Formula & Space group & Functional & Result \\
\hline
EuAu3In3 & Pmmn & DFT (r2SCAN) & cell volume per atom 23.1 Å3/atom \\
V2NiCu & P4/mmm & DFT (r2SCAN) & R at λ = 450 nm 57 %; R at λ = 550 nm 51 %; R at λ = 633 nm 57 %; R at λ = 650 nm 58 % \\
Rb3TiCl4F2 & I4/mmm & r2SCAN+U+rVV10 shifted to the HSE06 gap & direct absorption edge (α = 1 μm⁻¹) 4.86 eV; calculated optical absorption onset relative to E$_g$ 1.16 eV; direct absorption edge (α = 10 μm⁻¹) 6.32 eV; α$_{direct}$ at λ = 589 nm 0.00 per μm; ideal PCE at 0.5 μm absorber thickness (direct transitions only) 0.0 % \\
CdRb$_2$Cl$_4$ & I4/mmm & hybrid DFT (HSE06) & calculated minimum direct band gap 5.07 eV; calculated electronic band gap E$_g$ with SOC included 4.58 eV \\
Ga$_5$Ni$_6$ & C2/m & DFT (r2SCAN) & ΔH$_f$ -0.38 eV atom⁻¹ \\
TlBaPSe4 & P21/m & r2SCAN+rVV10 & mean Bader atomic volume of thallium 31.7 Å^3; mean Bader atomic volume of barium 27.0 Å^3; mean Bader atomic volume of phosphorus 14.5 Å^3; mean Bader atomic volume of selenium 33.5 Å^3 \\
RbKSiS3 & C2/m & r2SCAN+rVV10 & mean atoms-in-molecules (AIM) charge on Rb 0.83 e; mean atoms-in-molecules (AIM) charge on K 0.83 e; mean atoms-in-molecules (AIM) charge on Si 2.68 e; mean atoms-in-molecules (AIM) charge on S -1.45 e \\
IrMnTiZr & F$\bar{4}$3m & DFT (r2SCAN) & lightness (L*) 82; CIE a* -2; color parameter b* -3; chroma in the CIE L*a*b* colour space 4 \\
HfLiRbSe$_3$ & P2$_1$/m & r2SCAN+rVV10 & energy separation between the two highest valence bands 0.00 eV \\
cubic AsBr₆CuFr₂ & Fm3̄m & r2SCAN+rVV10 shifted to the HSE06 gap & refractive index in the long-wavelength limit 2.61; high-frequency dielectric constant 6.81; refractive index at 589 nm 3.27; direct absorption edge (α = 1 μm⁻¹) 2.34 eV; calculated optical absorption onset relative to E$_g$ 1.32 eV; direct absorption edge (α = 10 μm⁻¹) 2.40 eV \\
CuCaBa$_3$Si$_6$O$_{17}$ & Ama2 & DFT (r2SCAN) & convex hull distance ΔE$_{hull}$ 9 meV per atom; atomisation energy per atom 6.18 eV atom⁻¹; theoretical density 3.86 g/cc \\
Ga$_2$PdYb & Cmcm & DFT (r2SCAN) & real part of the dielectric constant at a wavelength of 633 nm -5.1; imaginary part of the dielectric function at 633 nm 16 \\
Sn$_2$AlTlF$_8$ & P$\bar{1}$ & DFT (r2SCAN) & convex hull distance ΔE$_{hull}$ 20 meV per atom; atomisation energy per atom 4.42 eV atom⁻¹; theoretical density 5.32 g/cc; formation energy with SOC -2.792 eV atom⁻¹ \\
Al$_2$NbTi$_9$ & P4/mmm & DFT (r2SCAN) & Fermi-level density of states 1.14 per eV per atom \\
BaPb8As6 & R-3 & r2SCAN+rVV10 & Ba 5d projected DOS at the Fermi level (states/eV per Ba atom) 0.012; Pb 6s projected DOS at the Fermi level (states/eV per Pb atom) 0.006; Pb 6p projected DOS at the Fermi level (states/eV per Pb atom) 0.026; As 4s projected DOS at the Fermi level (states/eV per As atom) 0.008; As 4p projected DOS at the Fermi level (states/eV per As atom) 0.021 \\
PaPdNaTe$_3$ & Cmcm & r2SCAN+rVV10 & convex hull distance ΔE$_{hull}$ 0.0 meV per atom; atomisation energy per atom 4.28 eV atom⁻¹; theoretical density 7.26 g/cc; formation energy with SOC -0.959 eV atom⁻¹ \\
InRhCa$_2$Sr & P4/mmm & DFT (r2SCAN) & Sr magnetic moment 0.14 μ_B; Rh magnetic moment 0.13 μ_B \\
Ac2Fe2Ge2N & C2/m & DFT (r2SCAN) & number of 6d electrons per actinium atom in filled states 2.0; mean energy of the filled actinium 6d states measured from the Fermi level -2.96 eV; number of 5f electrons per actinium atom in filled states 0.4; mean energy of the filled actinium 5f states measured from the Fermi level -3.05 eV; number of 3d electrons per iron atom in filled states 6.5; mean energy of the filled iron 3d states measured from the Fermi level -3.01 eV \\
Cu$_2$Bi$_2$LaO$_4$Te$_2$ & I4/mmm & r2SCAN+rVV10 & cell volume per atom 18.9 Å3/atom \\
MgPd2Al2 & P4/mbm & DFT (r2SCAN) & ΔH$_f$ -0.74 eV atom⁻¹ \\
Al$_{12}$Pd$_7$Y$_2$ & P$\bar{6}$ & DFT (r2SCAN) & cell volume per atom 16.6 Å3/atom \\
PuMgCa$_2$O$_6$ & P2$_1$/c & DFT (r2SCAN) & magnetization M 0.20 μB/atom \\
Mo$_2$C & P$\bar{3}$m1 & DFT (r2SCAN) & mean atoms-in-molecules (AIM) charge on Mo 0.75 e; mean atoms-in-molecules (AIM) charge on C -1.50 e \\
ordered YSn$_{0.5}$Si$_{0.5}$ & P2$_1$/m & DFT (r2SCAN) & shear modulus G 51.4 GPa; modulus of elasticity 127 GPa; Poisson's ratio σ 0.23; theoretical density 5.46 g/cc; bulk modulus of elasticity 79.0 GPa; elastic anisotropy (universal index) 0.82 \\